First-principles data

Crystal; Space group; Case; Functional; Remark; Result
YScMn2CSi2; Cm; -; PBEsol; -; "electronic density of states near the Fermi level (within about 0.2 eV) 0.627 states/eV per atom; spin polarization ratio near the Fermi energy 13.40 %; isotropic shear modulus μ (Hill approximation) 73.80 GPa; Young's modulus E in the Hill approximation 189.6 GPa; highest spin magnetic moment among all atomic sites 0.743 μB; Voigt-Reuss-Hill Poisson ratio ν_VRH 0.284"
orthorhombic NiSi; Pmmn; (100) surface, 8.8 Å slab; LDA; -; electronic density of states near the Fermi level (within about 0.2 eV) 0.399 states/eV per atom
monoclinic Zr3Ru2Si4; C2/m; -; HSE12; -; electronic density of states near the Fermi level (within about 0.2 eV) 0.296 states/eV per atom
tetragonal YRu4P2; P42/mnm; (001) surface, 3.7 Å slab; PBEsol; -; electronic density of states near the Fermi level (within about 0.2 eV) 1.087 states/eV per atom
tetragonal Ir2PdSi2; P4/mbm; (100) surface, 7.0 Å slab; BLYP; -; electronic density of states near the Fermi level (within about 0.2 eV) 0.482 states/eV per atom
orthorhombic TaNb5Mo6; Immm; (001) surface, 6.8 Å slab; PBEsol; -; electronic density of states near the Fermi level (within about 0.2 eV) 1.165 states/eV per atom
tetragonal PdCuSn; I4/mmm; (001) surface, 20.3 Å slab; OFR2; doubtful; electronic density of states near the Fermi level (within about 0.2 eV) 0.448 states/eV per atom
orthorhombic Zr2MoGe6; C222; (001) surface, 20.6 Å slab; HSEsol; doubtful; electronic density of states near the Fermi level (within about 0.2 eV) 0.322 states/eV per atom
tetragonal SrAg3Ga; I4mm; (100) surface, 7.0 Å slab; optB88-vdW; -; electronic density of states near the Fermi level (within about 0.2 eV) 0.535 states/eV per atom
tetragonal Zr2Co2Au; P4/mbm; -; EV93; -; electronic density of states near the Fermi level (within about 0.2 eV) 0.969 states/eV per atom
Cr2Pd2C; -; slab cut parallel to the (10-11) plane, around 7 Å in thickness, indices relative to the ordered structure's axes, outermost Cr exchanged for Ti; HSE06; -; electronic density of states near the Fermi level (within about 0.2 eV) 0.532 states/eV per atom
Ta4Al2CN; P-3m1; (11-20) surface, 6.0 Å film; HISS; -; electronic density of states near the Fermi level (within about 0.2 eV) 0.459 states/eV per atom